First-principles data

Barium on the hafnium site complexed with a lithium interstitial in monoclinic HfO2 (charge 0, spin 1/2, about C1 symmetry, nucleus: O with 1 O at 2.06 Å and 3 Hf at 2.13 to 2.30 Å, with the most spin) was studied in r²SCAN on HSE06 geometries (remark: this charge is never the stable one), where its CQ(¹⁷O) equals -8.14 MHz and its N↑ − N↓ in the atom's Voronoi cell equals 0.570 electrons.
Fluorine on the oxygen site complexed with a zirconium-site vacancy in ZrSiO4 (I4_1/amd, no. 141) (charge 0, spin 1/2, about C1 symmetry, nucleus: O with 1 Si at 1.61 Å and 2 Zr at 2.14 to 2.28 Å, 2.71 Å from the atom with the most spin) was studied in r²SCAN on HSE06 geometries (remark: this charge is never the stable one; the sign means little, as η is near 1), where its CQ(¹⁷O) equals -2.39 MHz.
Magnesium on the aluminum site complexed with yttrium on the aluminum site in alpha-Al2O3 (charge +2, spin 3/2, about C1 symmetry, nucleus: O with 2 Al at 1.91 to 1.92 Å, 1 Mg at 2.00 Å, 1 Y at 2.12 Å and 1 O at 2.18 Å, 2.62 Å from the atom with the most spin) was studied in r²SCAN on HSE06 geometries, where its CQ(¹⁷O) equals -4.46 MHz and its N↑ − N↓ in the atom's Voronoi cell equals 0.301 electrons.
Within r²SCAN on HSE06 geometries, zinc on the magnesium site in MgO (charge +1, spin 1/2, about D2h symmetry, nucleus: O with 6 Mg at 2.09 to 2.12 Å, 3.01 Å from the atom with the most spin, mean of 4 alike) is found to have a CQ(¹⁷O) of -0.43 MHz and a N↑ − N↓ in the atom's Voronoi cell of 0.015 electrons.
Sb on Ge's site next to a vacancy of Ge in rutile GeO2 (P42/mnm) (charge -2, spin 1/2, about C1 symmetry, nucleus: O with 3 Ge at 1.86 to 1.92 Å, 2.56 Å from the atom with the most spin) was studied in r²SCAN on HSE06 geometries, where its CQ(¹⁷O) equals 7.28 MHz and its N↑ − N↓ in the atom's Voronoi cell equals 0.025 electrons.
Titanium on the hafnium site complexed with a hydrogen interstitial in ordered Hf0.5Zr0.5O2 (Pc, no. 7) (polar orthorhombic phase, Hf and Zr in alternate (001) planes, charge -2, spin 1/2, about C1 symmetry, nucleus: O with 1 Ti at 2.13 Å, 2 Zr at 2.14 to 2.25 Å and 1 Hf at 2.23 Å, 2.13 Å from the atom with the most spin) was studied in r²SCAN on HSE06 geometries, where its CQ(¹⁷O) equals -0.76 MHz and its N↑ − N↓ in the atom's Voronoi cell equals 0.015 electrons.
Within r²SCAN on HSE06 geometries, Ni on Sn's site in rutile SnO2 (P42/mnm) (charge +1, spin 1/2, about C2v symmetry, nucleus: O with 1 Ni at 1.93 Å and 2 Sn at 2.30 Å, with the most spin) is found to have a CQ(¹⁷O) of -6.05 MHz and a N↑ − N↓ in the atom's Voronoi cell of 0.670 electrons.
Al on Zr's site next to interstitial F in monoclinic ZrO2 (P21/c) (charge -1, spin 1/2, about C1 symmetry, nucleus: O with 3 Zr at 2.06 to 2.15 Å, 2.49 Å from the atom with the most spin) was studied in r²SCAN on HSE06 geometries (remark: this charge is never the stable one), where its CQ(¹⁷O) equals -0.89 MHz and its N↑ − N↓ in the atom's Voronoi cell equals 0.041 electrons.
Boron on the silicon site complexed with sulfur on the oxygen site in alpha-quartz SiO2 (P3_221, no. 154) (charge +2, spin 1/2, about C1 symmetry, nucleus: O with 1 S at 1.58 Å and 1 Si at 1.74 Å, 1.58 Å from the atom with the most spin) was studied in r²SCAN on HSE06 geometries, where its CQ(¹⁷O) equals -9.60 MHz and its N↑ − N↓ in the atom's Voronoi cell equals 0.187 electrons.
Within r²SCAN on HSE06 geometries, boron on the silicon site complexed with a silicon-on-hafnium antisite defect in HfSiO4 (I4_1/amd, no. 141) (charge -2, spin 1/2, about Cs symmetry, nucleus: O with 1 Si at 1.61 Å and 1 Hf at 2.10 Å, 2.37 Å from the atom with the most spin, mean of 2 alike) is found to have a CQ(¹⁷O) of -3.22 MHz and a N↑ − N↓ in the atom's Voronoi cell of 0.054 electrons.
Within r²SCAN on HSE06 geometries, silver on the zinc site complexed with indium on the zinc site in ZnO (charge +1, spin 1/2, about C1 symmetry, nucleus: O with 3 Zn at 1.94 to 1.99 Å and 1 Ag at 2.06 Å, 2.06 Å from the atom with the most spin) is found to have a CQ(¹⁷O) of -1.91 MHz and a N↑ − N↓ in the atom's Voronoi cell of 0.148 electrons.
Manganese on the lanthanum site in hexagonal La2O3 (charge 0, spin 2, about C1 symmetry, nucleus: O with 1 Mn at 1.89 Å and 3 La at 2.41 to 2.53 Å, 1.89 Å from the atom with the most spin, mean of 2 alike) was studied in r²SCAN on HSE06 geometries, where its CQ(¹⁷O) equals -2.79 MHz and its N↑ − N↓ in the atom's Voronoi cell equals 0.050 electrons.